Calculated properties

Within r²SCAN, Zr5Te4 (I4/m) is found to have a formation energy per atom of -0.96 eV/atom.